DFT results

## strontium hydride (SrH₂), slab model of the (111) surface, about 10 Å thick, with Cl for the outermost H
DFT-HSE06 results
valence band maximum below the vacuum level: 7.08 eV

## ordered TaAs₀.₅P₀.₅ in #44, (010) surface plane, 5.1 Å film
DFT-PBE results
surface formation energy: 2.58 J/m^2

## K4I3Cl in Pm-3m
PBE+SOC results
enthalpy of formation: -1.82 eV per atom

## copper (Cu) in #225
DFT-PBEsol results
a-axis lattice constant: 3.569 Å
density ρ: 9.283 g/cm3
mean nearest-neighbor separation: 2.524 Å
mean separation ⟨d⟩ between copper and its 12 closest neighbors: 2.524 Å
lab value: a = 3.608 Å (fcc, 293 K), density = 8.9 g/cm³ (fcc, 298 K)

## TaNbN2 in Pmm2
WC results
near-Fermi-level density of states (DOS, window half-width ≈ 0.4 eV): 0.093 states/eV per atom

## Ge2BiSbTe2Se3 in Cm
PET-MAD-S 1.6 (machine-learned potential) results
remark: doubtful: the cell and its end members may not have kept one structure
E_mix (ref. Ge₂BiSbTe₅ and Ge₂BiSbSe₅, both Cm): 6.301 meV atom⁻¹

## Na₄SeSO₈ in #22
DFT-PBEsol results
calculated band gap: 3.78 eV

## ordered Zr₀.₅Ti₀.₅GeO₄ in #71
DFT-r2SCAN results
enthalpy of formation: -2.60 eV per atom

## ordered Mg₀.₅Zn₀.₅O in #8, Cu_{Zn} (site 3 of 3), 16.7% Cu
DFT-PBEsol results
total spin magnetic moment of the cell: 0.999 μ_B
maximum atom-resolved spin moment: 0.572 μ_B

## CoNiGeSi in P21, (100) surface, 13.7 Å film
SevenNet-l3i5 (machine-learned potential) results
surface formation energy: 0.70 J/m^2

## Ag in Fm-3m, Mn substituting for Ag, 1 in 27
SevenNet-0 (machine-learned potential) results
substitution energy E_sub: 0.52 eV

## antimony triselenide (Sb₂Se₃), freestanding sheet
DFT-HSE06 results
calculated widest DOS gap near the Fermi level EF: 1.293 eV
calculated gap between the highest occupied and lowest unoccupied levels: 1.293 eV

## Mg₂Ge₃O₈ in #12
PBE+D3(BJ) results
electron effective mass m*: 0.32 m0

## molybdenum sulfide selenide (MoSeS) in #6
PBE+D3(BJ) results
calculated Eg (direct): 1.339 eV

## BaPtSi3 in I4mm, La substituting for Ba, 1 in 5
DFT-PBE results
remark: doubtful: it includes the strain energy of another functional's geometry
substitution energy E_sub: -0.85 eV

## ordered AlP₀.₂As₀.₈ in #44
DFT-PBEsol results
cell volume per atom: 22.4 Å^3/atom

## AlBSb2 in R3m, (11-20) surface, 8.0 Å film
DFT-r2SCAN results
calculated Eg (direct): 0.883 eV

## rocksalt hafnium mononitride, (001) surface plane, 15.9 Å film
AM05 results
remark: doubtful: it includes the strain energy of another functional's geometry
surface formation energy: 1.75 J/m^2

## RhCo in #166
DFT-PBE results
net spin moment: 1.21 μB/atom

## InGaNAs in R3m, (11-20) surface, 3.7 Å film
r2SCAN+D3(BJ) results
electron affinity: 3.91 eV

## MnCuZn₂ in #123
SevenNet-l3i5 (machine-learned potential) results
bulk modulus: 106 GPa

## ordered W₀.₅Mo₀.₅Si₂ in #70, Pb_{Mo}, 1 in 4
vdW-DF-cx results
remark: doubtful: it includes the strain energy of another functional's geometry
substitution energy E_sub: 7.76 eV

## HfGe2SiO8 in P2/m
DFT-PBE results
calculated band gap: 1.85 eV

## Zn₃Si₂GeCl₁₈, freestanding sheet
HSE06@PBE results
calculated band gap: 3.72 eV